DFT results

potassium monoferrite (R3), (10-11)-oriented surface by r2SCAN => E_surf 0.59 J/m2
Cs10MoAs14O2S2I2 (P1), (1-12)-oriented surface by r2SCAN => E_surf 0.13 J/m2